DFT results

Compound  Symmetry  Method  Remark  Result
Ga4NP3  R3m, No. 160  PBEsol  without LO-TO splitting  highest zone-center phonon 575 cm⁻¹
delta-SnAu  P6_3/mmc, No. 194  PET-OMat-S (machine-learned potential)  without LO-TO splitting  highest zone-center phonon 153 cm⁻¹
ZnSr2O3  Immm, No. 71  PBEsol  -  calculated smallest direct gap 1.080 eV
In3Co3Pd2  P-62m, No. 189  r2SCAN  -  density of states within about 0.2 eV of the Fermi level 0.485 states/eV per atom; spin polarisation near the Fermi level -31.44 %; largest spin moment on one atom 1.744 μB